Calculated properties

[r2SCAN+rVV10] C₁₀H₁₃NO₂S (space group P1̄): bulk over shear modulus = 2.01, longitudinal sound speed = 3.50 km/s, transverse sound speed = 1.92 km/s, mean sound speed = 2.14 km/s, Debye temperature = 303 K, minimum lattice thermal conductivity = 0.92 W/(m K)
[r2SCAN] Hf2AuSb3 (space group P-4m2), 121Sb Mössbauer spectrum: mean isomer shift against InSb = 0.64 mm/s
[r2SCAN] Sc₂Zn₃In₃ (space group Pm): nearest neighbours (Zn–Zn) = 2.82 Å, nearest neighbours (Sc–Zn) = 2.86 Å, nearest neighbours (Zn–In) = 2.93 Å
[r2SCAN] NbNi₁₄Al (space group P4/mmm): field gradient Vzz (Nb) = -2.81 ×10²¹ V/m², field gradient's asymmetry (Nb) = 0.00, quadrupole coupling size (Nb) = 21.8 MHz, highest NQR line (Nb) = 3.63 MHz, field gradient Vzz (Al) = -0.08 ×10²¹ V/m², field gradient's asymmetry (Al) = 0.00